Simulation summary

crystal, symmetry, functional, EFG Vzz (Ba) [×10²¹ V/m²], Ba-site field-gradient asymmetry parameter, Ba quadrupolar coupling constant CQ (absolute value) [MHz], highest zero-field quadrupole resonance frequency of the Ba nuclei [MHz], EFG Vzz (Th) [×10²¹ V/m²], Th-site field-gradient asymmetry parameter
Ba2 Bi4 Mg2 Th1, C2/m, r²SCAN+rVV10, 0.66, 0.10, 3.78, 1.89, 9.43, 0.73